Simulation summary

compound, system, functional, remark, "E_B(Si 2p3/2) (adsorbate-free surface E_vac = 0, calibrated to one experimental line) [eV]", Si 2p3/2 core-level shift with respect to the substrate line [eV]
pristine β-Si3N4(0001), "Si atom (bonded to 4 F, and to N of the surface) of intact adsorbed SiF4, adsorbed at an areal density of 0.67/nm²", HSE06 ΔSCF on r²SCAN+rVV10 geometries, "its lab check passed, but had no case like this; the surface is metastable, as it has a lower form; partly dissociated, with a bond stretched by over 18%; at best metastable, as a reacted form is lower", 111.02, 4.21